near-interfacial H_i defect in an a-ZrO2/a-Al2O3 stack, 4.2 Å into the amorphous ZrO2 from interface 2, bonded to 1 O at charge +1, bonded to 2 Zr at charge -2 by HISS (remark: one site in one model; the glass itself may hold the carrier; the same calculation in HSE06 missed its lab check) => transition level above valence band of amorphous ZrO2 (-1/-2) 5.52 eV
near-interfacial V_O defect containing 2 added H atoms, a-ZrO2 on a-SiO2, 1.2 Å into the amorphous ZrO2 from interface 1 by HISS (remark: one site in one model; a metastable level in HSE06; the same calculation in HSE06 missed its lab check) => transition level above valence band of amorphous ZrO2 (+2/+1) 4.81 eV, transition level above valence band of amorphous ZrO2 (+1/0) 3.23 eV